First-principles data

At the r2SCAN-D4//ωB97X-D3(BJ) level, the gas-phase electron–MnI(CO)5 collision process yielding the Mn(CO)5⁺ fragment ion, a neutral I atom and 2 free electrons (remark: not checked against measurements) shows a minimum energy thermochemically required for the reaction at 0 K of 10.08 eV.
According to B2GP-PLYP-D3(BJ)//ωB97X-D3(BJ), the gas-phase dissociative electron attachment e⁻ + GeHFCl → GeHCl⁻ + F (remark: not checked against measurements) has a minimum energy thermochemically required for the reaction at 0 K of 2.57 eV.
According to ωB97M-V//ωB97X-D3(BJ), the gas-phase dissociative ionization e⁻ + SiHFClBr → SiFClBr + H⁺ + 2 e⁻ (remark: not checked against measurements) has a minimum energy thermochemically required for the reaction at 0 K of 17.42 eV.
According to B2GP-PLYP-D3(BJ)//ωB97X-D3(BJ), the gas-phase dissociative ionization e⁻ + BHMe → BMe + H⁺ + 2 e⁻ (remark: not checked against measurements) has a minimum energy thermochemically required for the reaction at 0 K of 16.78 eV.
According to CCSD(T)//ωB97X-D3(BJ), the gas-phase dissociative electron attachment e⁻ + RuCl2(OH) → RuCl2 + OH⁻ (remark: not checked against measurements; a ground state's spin is unsure) has a minimum energy thermochemically required for the reaction at 0 K of 0.68 eV.
According to PBE0-D3(BJ)//ωB97X-D3(BJ), the AsO + Br⁻ channel of DEA to gaseous AsOBr (remark: not checked against measurements) has a minimum energy thermochemically required for the reaction at 0 K of -0.33 eV.
At the B2GP-PLYP-D3(BJ)//ωB97X-D3(BJ) level, the gas-phase dissociative electron attachment e⁻ + Se(vinyl)Cl → Se(vinyl) + Cl⁻ (remark: not checked against measurements) shows a minimum energy thermochemically required for the reaction at 0 K of -1.02 eV.
At the ωB97M-V//ωB97X-D3(BJ) level, the gas-phase dissociative electron attachment e⁻ + GaH(OtBu) → GaH + OtBu⁻ (remark: not checked against measurements) shows a minimum energy thermochemically required for the reaction at 0 K of 0.55 eV.
At the ωB97M-V//ωB97X-D3(BJ) level, the gas-phase dissociative electron attachment e⁻ + NbMe5 → NbMe4⁻ + CH3 (remark: not checked against measurements) shows a minimum energy thermochemically required for the reaction at 0 K of 1.12 eV.
According to ωB97M-V//ωB97X-D3(BJ), the dissociative attachment of a free electron to ZrCl2Br2 (gas phase, products ZrClBr2⁻ and Cl) (remark: not checked against measurements; a ground state's spin is unsure) has a minimum energy thermochemically required for the reaction at 0 K of 3.34 eV.
At the PBE0-D3(BJ)//ωB97X-D3(BJ) level, the gas-phase dissociative electron attachment e⁻ + MoPhCl5 → MoCl5 + Ph⁻ (remark: not checked against measurements) shows a minimum energy thermochemically required for the reaction at 0 K of -0.18 eV.
At the r2SCAN-D4//ωB97X-D3(BJ) level, the gas-phase dissociative ionization e⁻ + Co(C2Me2)(CO)(NO) → Co(CO)(NO)⁺ + MeC≡CMe + 2 e⁻ (C2Me2: 2-butyne) (remark: not checked against measurements) shows a minimum energy thermochemically required for the reaction at 0 K of 9.99 eV.
According to PBE0-D3(BJ)//ωB97X-D3(BJ), the gas-phase dissociative ionization e⁻ + Ir(CO)4 → Ir(CO)3⁺ + CO + 2 e⁻ (remark: not checked against measurements) has a minimum energy thermochemically required for the reaction at 0 K of 9.34 eV.
At the B2GP-PLYP-D3(BJ)//ωB97X-D3(BJ) level, the gas-phase dissociative electron attachment e⁻ + RhMe(CO) → RhMe⁻ + CO (remark: not checked against measurements; spin-contaminated) shows a minimum energy thermochemically required for the reaction at 0 K of 1.69 eV.
At the PBE0-D3(BJ)//ωB97X-D3(BJ) level, the gas-phase dissociative ionization e⁻ + ZnFBr → ZnF⁺ + Br + 2 e⁻ (remark: not checked against measurements) shows a minimum energy thermochemically required for the reaction at 0 K of 13.31 eV.
According to ωB97M-V//ωB97X-D3(BJ), the gas-phase ion-pair formation e⁻ + GaH2(NHtBu) → GaH2⁻ + NHtBu⁺ (rearranged) + e⁻ (remark: not checked against measurements) has a minimum energy thermochemically required for the reaction at 0 K of 7.43 eV.
At the CCSD(T)//ωB97X-D3(BJ) level, the GeI + H⁻ channel of DEA to gaseous GeHI (remark: not checked against measurements) shows a minimum energy thermochemically required for the reaction at 0 K of 2.03 eV.
At the ωB97M-V//ωB97X-D3(BJ) level, the gas-phase dissociative ionization e⁻ + Al(iBu)Cl2 → AlCl2 + iBu⁺ (rearranged) + 2 e⁻ (remark: not checked against measurements) shows a minimum energy thermochemically required for the reaction at 0 K of 9.86 eV.
At the B2GP-PLYP-D3(BJ)//ωB97X-D3(BJ) level, the gas-phase ion-pair formation e⁻ + MgCl(NMe2) → MgCl⁺ + NMe2⁻ + e⁻ (remark: not checked against measurements) shows a minimum energy thermochemically required for the reaction at 0 K of 10.12 eV.
According to ωB97M-V//ωB97X-D3(BJ), the gas-phase ion-pair formation e⁻ + NEt → CH3CHN⁺ (rearranged) + H⁻ + e⁻ (parent molecule: ethylnitrene) (remark: not checked against measurements) has a minimum energy thermochemically required for the reaction at 0 K of 6.92 eV.
According to CCSD(T)//ωB97X-D3(BJ), the gas-phase dissociative electron attachment e⁻ + InF(NH2)2 → In(NH2)2 + F⁻ (remark: not checked against measurements) has a minimum energy thermochemically required for the reaction at 0 K of 1.61 eV.
According to B2GP-PLYP-D3(BJ)//ωB97X-D3(BJ), Cl⁺ fragment ion production via e⁻ + ZnCl2(AsH3) → ZnCl(AsH3) + Cl⁺ + 2e⁻ in the gas phase (remark: not checked against measurements) has a minimum energy thermochemically required for the reaction at 0 K of 17.35 eV.
At the B2GP-PLYP-D3(BJ)//ωB97X-D3(BJ) level, the gas-phase dissociative electron attachment e⁻ + HfCl4(py) → HfCl4⁻ + pyridine (py: pyridine) (remark: not checked against measurements) shows a minimum energy thermochemically required for the reaction at 0 K of 0.05 eV.
According to ωB97M-V//ωB97X-D3(BJ), the gas-phase dissociative electron attachment e⁻ + AsHF → AsH + F⁻ (remark: not checked against measurements) has a minimum energy thermochemically required for the reaction at 0 K of 0.90 eV.
At the r2SCAN-D4//ωB97X-D3(BJ) level, the gas-phase dissociative ionization e⁻ + Ti(NEtMe)2 → Ti(NEtMe) + NEtMe⁺ (rearranged) + 2 e⁻ (remark: not checked against measurements; a ground state's spin is unsure) shows a minimum energy thermochemically required for the reaction at 0 K of 8.86 eV.
At the B2GP-PLYP-D3(BJ)//ωB97X-D3(BJ) level, the gas-phase dissociative ionization e⁻ + PO(OMe)2 → P(OMe)2⁺ + O + 2 e⁻ (remark: not checked against measurements) shows a minimum energy thermochemically required for the reaction at 0 K of 11.75 eV.
At the ωB97M-V//ωB97X-D3(BJ) level, the gas-phase dissociative electron attachment e⁻ + PGMEA → CH3OCH2C(CH3)OC(O)CH3⁻ (as loosely held pieces) + H (parent molecule: 1-methoxy-2-propyl acetate) (remark: not checked against measurements) shows a minimum energy thermochemically required for the reaction at 0 K of 2.86 eV.
According to CCSD(T)//ωB97X-D3(BJ), the gas-phase dissociative electron attachment e⁻ + iPrOH → CH3CHOH⁻ + CH3 (parent molecule: isopropanol) (remark: not checked against measurements) has a minimum energy thermochemically required for the reaction at 0 K of 3.91 eV.
At the ωB97M-V//ωB97X-D3(BJ) level, the gas-phase dissociative ionization e⁻ + MoCl5(NHtBu) → MoCl4(NHtBu)⁺ + Cl + 2 e⁻ (remark: not checked against measurements; the neutral has a lower form) shows a minimum energy thermochemically required for the reaction at 0 K of 9.59 eV.
At the CCSD(T)//ωB97X-D3(BJ) level, the gas-phase ion-pair dissociation e⁻ + BH3(AsH3) → BH2(AsH3)⁺ + H⁻ + e⁻ (remark: not checked against measurements) shows a minimum energy thermochemically required for the reaction at 0 K of 9.80 eV.
At the PBE0-D3(BJ)//ωB97X-D3(BJ) level, e + HCNH → CH + NH+ + 2e (dissociative ionization, gas phase) (parent molecule: iminomethyl radical) (remark: not checked against measurements; a ground state's spin is unsure) shows a minimum energy thermochemically required for the reaction at 0 K of 20.81 eV.
At the r2SCAN-D4//ωB97X-D3(BJ) level, the gas-phase electron–RhOCl2 collision process yielding the RhCl2⁺ fragment ion, a neutral O atom and 2 free electrons (remark: not checked against measurements; a ground state's spin is unsure) shows a minimum energy thermochemically required for the reaction at 0 K of 13.73 eV.